Crystal & Symmetry & Case & Method & Computed E_g [eV] \\
\hline
CsAlSe3 & Cc & - & N12-SX & 2.88 \\
Pt2Si3 & P63/mmc & under biaxial strain of +2% in the (10-10) plane & HSE06 & 0.00 \\